Computed values

PET-OMat-S (machine-learned potential) gives MoRuRhAl (P4mm) a G_VRH of 110.8 GPa, an isotropic Young's modulus in the Voigt–Reuss–Hill (VRH) scheme of 285.7 GPa, an elastic stiffness constant C11 of 377.2 GPa, an elastic stiffness constant C12 of 116.0 GPa, an elastic stiffness constant C13 of 188.8 GPa and an elastic stiffness constant C33 of 295.9 GPa.
MACE-MPA-0 (machine-learned potential) predicts that SiGe (P-6m2) (under biaxial strain of +2.4% in the (0001) plane) has an energy difference ΔE with respect to the unstrained lattice of 13.29 meV per atom and a mean biaxial stress (tension positive) of 3.857 GPa.
PET-OMat-S (machine-learned potential) predicts that WGeSi (P4/nmm) has a G_VRH of 129.2 GPa, an isotropic Young's modulus in the Voigt–Reuss–Hill (VRH) scheme of 311.8 GPa, an elastic stiffness constant C11 of 311.6 GPa, an elastic stiffness constant C12 of 135.8 GPa, an elastic stiffness constant C13 of 87.88 GPa and an elastic stiffness constant C33 of 345.6 GPa.
PBEsol predicts that barium tritelluride (BaTe3) (P-421m) (remark: doubtful: the cells may differ in a second way, such as a distortion that only some of them made, so their differences needn't come from the stated change) has a directionally averaged hole effective mass (harmonic mean) of 0.441 m_0.